Computed values

Crystal & Symmetry & System & expt. & Method & Result \\
\hline
YTh$_{3}$ & Pm-3m, no. 221 & - & - & r2SCAN+rVV10 & bulk modulus 52 GPa \\
GaGeO$_{3}$ & P-31m, no. 162 & - & - & DD-r2SCANH with spin-orbit coupling & DD-r2SCANH minimum direct gap minus fundamental gap 0.08 eV \\
MgV$_{2}$(AsO$_{4}$)$_{2}$F$_{2}$ & P1, no. 1 & - & - & r2SCAN+U & density ρ 3.96 g/cm^3; formation energy with respect to competing phases 49 meV per atom \\
MnCo$_{5}$Ga$_{6}$ & Immm, no. 71 & - & - & r²SCAN & ΔH$_{f}$ -0.17 eV per atom \\
Hg2Zn2Te3S & C2 & - & - & Boltzmann equation in r2SCAN+rVV10 & fraction of the phonon thermal conductivity carried by interband tunneling at 300 K (r2SCAN BTE) 12.65 %; lattice thermal conductivity anisotropy ratio κ$_{max}$/κ$_{min}$ at 300 K (BTE, r2SCAN) 1.33; smallest principal value of the lattice thermal conductivity tensor at 300 K from the Boltzmann transport equation with r²SCAN 0.60 W m⁻¹ K⁻¹; average frequency-normalised phonon linewidth at 300 K (Boltzmann transport, r2SCAN) 4.85 %; isotropic average of the lattice thermal conductivity tensor at 300 K (Boltzmann transport, r2SCAN meta-GGA) 0.68 W m⁻¹ K⁻¹ \\
A15 Nb3Si & Pm-3n & - & - & r²SCAN & net spin moment 0.00 μB per atom \\
AuAsS & P2$_{1}$/m, no. 11 & - & - & HSE06+D3 & ΔH$_{f}$ 0.03 eV per atom \\
In$_{2}$GaAs$_{3}$ & I-4m2, no. 119 & - & - & r²SCAN & shear modulus 33 GPa; Young's modulus E 84 GPa \\
Sr$_{5}$Bi$_{3}$O & Pnma, no. 62 & temperature: 300 & - & r2SCAN+rVV10 & τ$_{4ph}$⁻¹/τ$_{tot}$⁻¹ for heat-carrying modes (r2SCAN-BTE, T = 300 K) 7.4 %; Λ at κ$_{cum}$/κ$_{L}$ = 0.5 (r2SCAN phonon BTE, 300 K) 20.3 nm \\
Sr(N3)2 & Fddd & - & - & HSE06 with spin-orbit coupling & calculated electronic band gap 4.97 eV \\
Ni2SiO4 & Fd-3m & - & Ni2SiO4 (olivine, Pnma): static permittivity 7.04 (ceramic, microwave frequency, 95.7% dense, Hakki-Coleman resonator) & r2SCAN+U, with HSE06's ε∞ & total (electronic + ionic) dielectric constant 8.2 \\
MgSiAsP & I2$_{1}$2$_{1}$2$_{1}$, no. 24 & - & - & r2SCAN+rVV10, for one domain at 0 K & unsigned longitudinal piezoelectric modulus d in the c direction 0.0 pC/N \\
Bi$_{3}$InTe$_{6}$ & R3m, no. 160 & temperature: 300, bands: hse06, doping: 19 & - & Boltzmann transport at a constant relaxation time (r2SCAN's bands fitted to HSE06's, with spin-orbit coupling) & CRTA Seebeck coefficient α at 300 K for 10¹⁹ cm⁻³ electron doping -94 μV K⁻¹; conductivity effective mass m*$_{c}$ for 10¹⁹ cm⁻³ n-type doping at 300 K 0.17 m_0; complexity factor at 300 K under 10¹⁹ cm⁻³ electron doping 1.1; n-type PF_max (300 K, τ = 10 fs) 1.5 μW/(cm K²); maximum n-type power factor along the best axis at 300 K (τ = 10 fs) 4.9 μW/(cm K²); n-type power factor anisotropy at 300 K (best-axis peak over worst-axis value at the same doping) 1.1 \\
RbV$_{3}$O$_{8}$ & P2$_{1}$/m, no. 11 & - & - & Boltzmann equation in r2SCAN+rVV10 & fraction of the phonon thermal conductivity carried by interband tunneling at 300 K (r2SCAN BTE) 17.57 %; lattice thermal conductivity anisotropy ratio κ$_{max}$/κ$_{min}$ at 300 K (BTE, r2SCAN) 2.23; smallest principal value of the lattice thermal conductivity tensor at 300 K from the Boltzmann transport equation with r²SCAN 1.15 W m⁻¹ K⁻¹; average frequency-normalised phonon linewidth at 300 K (Boltzmann transport, r2SCAN) 2.53 %; r²SCAN+rVV10 κ$_{l}$,avg at T = 300 K 1.97 W m⁻¹ K⁻¹ \\
Mg7Sn & P-6m2 & (20-21) surface & - & r²SCAN & E$_{surf}$ 0.67 J m⁻² \\
alpha-SnS & Pnma & - & formation enthalpy -100 kJ/mol (298 K) & r2SCAN+rVV10 & ΔH$_{f}$ -0.53 eV per atom \\
Ir3Te8 & R-3 & - & - & r²SCAN & reflectance difference between polarizations at 555 nm 8 points \\
ScNi$_{3}$Si$_{2}$ & C2/m, no. 12 & - & - & r²SCAN & absolute ratio of negative- to positive-Grüneisen mode contributions to thermal expansion at 300 K, calculated with r²SCAN 0.00 %; fully quasi-harmonic mean linear thermal expansivity at T = 300 K computed with r2SCAN 10.1 ×10⁻⁶ K⁻¹ \\
NaSc2S3 & C2/m & - & - & r²SCAN & density ρ 3.09 g/cm^3; formation energy with respect to competing phases 16 meV per atom; cohesive energy (E$_{coh}$) 5.03 eV per atom; density of states at the Fermi level 0.41 per eV per atom \\
GeSiO4 & P3121 & temperature: 300, grain: 20 & - & Boltzmann equation in r2SCAN & isotropic average of the lattice thermal conductivity tensor at 300 K (Boltzmann transport, r2SCAN meta-GGA) 6.41 W m⁻¹ K⁻¹; smallest principal value of the lattice thermal conductivity tensor at 300 K from the Boltzmann transport equation with r²SCAN 4.78 W m⁻¹ K⁻¹; lattice thermal conductivity anisotropy ratio κ$_{max}$/κ$_{min}$ at 300 K (BTE, r2SCAN) 2.02; average frequency-normalised phonon linewidth at 300 K (Boltzmann transport, r2SCAN) 1.60 %; fraction of the phonon thermal conductivity carried by interband tunneling at 300 K (r2SCAN BTE) 6.00 %; isotropically averaged lattice contribution to the thermal conductivity for a crystallite size of 20 nm at 300 K (DFT, r2SCAN) 2.61 W m⁻¹ K⁻¹ \\
cubic Ni₃AgN & #221 & - & - & r²SCAN & ΔH$_{f}$ 0.01 eV per atom \\
SrGdBi & I4/mmm & - & - & Meep, on r2SCAN & wire-grid extinction ratio (ER) at λ = 193 nm 13.2 dB; wire-grid transmittance T at λ = 193 nm 26 % \\
Tb$_{2}$Rh$_{4}$In$_{3}$ & Cmce, no. 64 & - & - & r²SCAN & Drude plasma frequency calculated with r2SCAN 2.54 eV; ρ(300 K) for 8 nm × 8 nm wire from r2SCAN 83.9 uOhm cm; ρ$_{ph}$(77 K) from Ziman's formula with r2SCAN 14.16 uOhm cm; r2SCAN Drude scattering time τ at 300 K 10.8 fs; temperature coefficient of the phonon-limited resistivity at 300 K in r2SCAN 0.346 % per K; ratio of the resistivity along the least conductive direction to that along the most conductive 1.54 \\
Nd$_{3}$Pd$_{6}$Sb$_{5}$ (010) & Pmmn, no. 59 & - & - & r²SCAN & E$_{surf}$ 1.00 J m⁻² \\